DFT results

Sr3Bi2O4Te2 (R-3m) was studied in r²SCAN+D3(BJ), where its lowest optical phonon at the zone centre (negative if imaginary) equals 17.43 cm⁻¹.
Zr2Sb2S (I4/mmm) was studied in rSCAN, where its formation energy equals -0.65 eV per atom.